Computed values

Compound & System & Method & Shortest bond from adsorbate H to surface Mo [Å] \\
\hline
incoming H atom adsorbed on Mo(110) with 4.5 N(CH₃)₂ per nm² already on the surface & A = 1.12 nm² & rev-vdW-DF2 & 1.91 \\